At the r2SCAN ΔSCF on r2SCAN+rVV10 geometries level, an Al atom (in CH3AlClO3; bonded to C and Cl, and to 3 O of the surface) of the adsorbed product of the step O-AlMeCl* + O3 → O-AlCl(CH2-OOOH)* (earlier: AlMe2Cl monomer binds at O-H and loses Me as CH4) on hydroxylated (0001) surface of α-Al2O3 with a bridging OH density of 15.3 nm⁻² (adsorbed at an areal density of 0.73/nm²) (remark: not checked against measurements; the product may have lower forms) shows an Al 2p3/2 BE shift from the vapor-phase Me2AlCl value for Al with bonds to 2 C and Cl of -2.44 eV, a ΔEIS(Al 2p3/2) vs. Al bonded to 2 C and Cl in gaseous AlMe2Cl of -1.36 eV and a final-state effect on the aluminum 2p3/2 binding-energy shift relative to aluminum bonded to 2 C and Cl in gas-phase dimethylaluminium chloride of -1.08 eV.